Simulation summary

We ran HSE06 ΔSCF on r2SCAN+rVV10 geometries on a C atom (bonded to 2 H and 2 C; one of 3 alike) of intact adsorbed Y(EtCp)3 on α-cristobalite SiO2 (101) with silanol number αOH = 4.9 nm⁻² (single silanols) (0.61 nm⁻² coverage) (remark: its lab check passed, but had no case like this) and found that its core-level C 1s binding energy (from the vacuum level of the adsorbate-free surface, calibrated to one measured line) is 290.06 eV.